{"formula": "HfO2", "sg": "Pca21, orthorhombic", "case": "O vacancy (VO), O sublattice position coordinated by 4 Hf atoms, mean separation 2.18 Å, total spin magnetization 0 μB (charge state +2), 1 μB (charge state +1), metastable state of the +1 defect", "xc": "HSE", "remark": "from an extrapolated curve; such barriers missed their lab check, and real ones can be far lower", "classical barrier to electron trapping by the defect in charge state +2, from configuration-coordinate curves [eV]": 0.15}
{"formula": "InGaZnO4", "sg": "P2/m, monoclinic", "case": "complex of the O vacancy and the In vacancy (VO–VIn), cation-ordered, In site with 6 O neighbours (mean 2.19 Å) and O site with 3 In + 1 Zn neighbours (mean 2.12 Å), moment 1 μB in charge state 0 and 0 μB in charge state -1", "xc": "HISS", "remark": "such barriers missed their lab check, and real ones can be far lower", "classical barrier to electron trapping by the defect in charge state 0, from configuration-coordinate curves [eV]": 0.17, "Marcus activation energy for electron capture by the defect in charge state 0 [eV]": 0.20, "Marcus-theory energy barrier to hole capture, initial charge -1 [eV]": 0.03}
{"formula": "β-Si3N4", "case": "Ir interstitial (Ir_i), spin-polarized, total moment 2 μB at charge state +1 and 1 μB at charge state 0", "xc": "HSE", "remark": "from an extrapolated curve; such barriers missed their lab check, and real ones can be far lower", "Eb,p (classical, CC diagram, q = 0 before capture) [eV]": 0.63}
{"formula": "diamond cubic Si", "sg": "Fd-3m, cubic", "case": "complex of a C substitutional and an As substitutional (CSi–AsSi), spin-polarized, total moment 1 μB at charge state 0 and 0 μB at charge state -1", "xc": "r²SCAN", "remark": "the pair isn't bound at some charges; from an extrapolated curve; such barriers missed their lab check, and real ones can be far lower", "classical barrier to electron trapping by the defect in charge state 0, from configuration-coordinate curves [eV]": 0.00, "Eb,p (classical, CC diagram, q = -1 before capture) [eV]": 0.82}
{"formula": "4H-SiC", "case": "complex of the C vacancy and the C vacancy (VC–VC), both defects at cubic (k) sites of the C sublattice, net magnetic moment 1 μB when the charge is +1 and 0 μB when it is 0", "xc": "HISS", "remark": "from an extrapolated curve; such barriers missed their lab check, and real ones can be far lower", "classical barrier to electron trapping by the defect in charge state +1, from configuration-coordinate curves [eV]": 0.64, "Eb,p (classical, CC diagram, q = 0 before capture) [eV]": 2.30}
{"formula": "wurtzite GaN", "case": "Ga antisite on the N site (GaN), spin-polarized, total moment 1 μB at charge state -1 and 0 μB at charge state -2", "xc": "HSE", "remark": "the carrier changes its orbital on the way; such barriers missed their lab check, and real ones can be far lower", "classical barrier to electron trapping by the defect in charge state -1, from configuration-coordinate curves [eV]": 0.11, "Marcus activation energy for electron capture by the defect in charge state -1 [eV]": 0.10}
{"formula": "sapphire (Al2O3)", "case": "Se substituting for O (SeO), spin-polarized, total moment 1 μB at charge state +1 and 0 μB at charge state 0", "xc": "r²SCAN", "remark": "one charge is never the lowest (negative U); such barriers missed their lab check, and real ones can be far lower", "Eb,p (classical, CC diagram, q = 0 before capture) [eV]": 0.10, "Marcus-theory energy barrier to hole capture, initial charge 0 [eV]": 0.07}
{"formula": "β-Ga2O3", "case": "N substituting for O (NO), O sublattice position coordinated by 3 Ga atoms, mean separation 1.91 Å, total spin magnetization 0 μB (charge state +3), 1 μB (charge state +2), metastable state of the +3 defect", "xc": "HSE", "remark": "one charge is never the lowest (negative U); a lower electronic state was found; the host also self-traps holes; such barriers missed their lab check, and real ones can be far lower", "Eb,p (classical, CC diagram, q = +2 before capture) [eV]": 0.12, "Marcus-theory energy barrier to hole capture, initial charge +2 [eV]": 0.12}
{"formula": "alpha-quartz SiO2", "case": "Al substituting for Si (AlSi), spin-polarized, total moment 2 μB at charge state +1 and 1 μB at charge state 0", "xc": "HSE", "remark": "the carrier changes its orbital on the way; from an extrapolated curve; such barriers missed their lab check, and real ones can be far lower", "Eb,p (classical, CC diagram, q = 0 before capture) [eV]": 0.16, "Marcus-theory energy barrier to hole capture, initial charge 0 [eV]": 0.16}
{"formula": "zinc-blende SiGe", "sg": "F-43m", "case": "vacancy of Si, an ordered alloy, net spin 2 μB at charge 0 and 3 μB at charge -1, in a metastable form at charge 0", "xc": "HISS", "remark": "the spin is unsure; from an extrapolated curve; such barriers missed their lab check, and real ones can be far lower", "Eb,p (classical, CC diagram, q = -1 before capture) [eV]": 0.36}
{"formula": "zincblende GaP", "sg": "F-43m, cubic", "case": "complex of Zn substituting for Ga and O substituting for P (ZnGa–OP), spin-polarized, total moment 1 μB at charge state -1 and 0 μB at charge state -2", "xc": "HSE", "remark": "one charge is never the lowest (negative U); the pair isn't bound at some charges; one vibration describes it poorly; such barriers missed their lab check, and real ones can be far lower", "classical barrier to electron trapping by the defect in charge state -1, from configuration-coordinate curves [eV]": 0.03}
{"formula": "diamond-cubic Ge", "sg": "Fd-3m", "case": "vacancy of Ge next to interstitial H, net spin 1 μB at charge -2 and 0 μB at charge -3", "xc": "HSE", "remark": "less sure for a partly filled level; from an extrapolated curve; such barriers missed their lab check, and real ones can be far lower", "classical barrier to electron trapping by the defect in charge state -2, from configuration-coordinate curves [eV]": 0.07}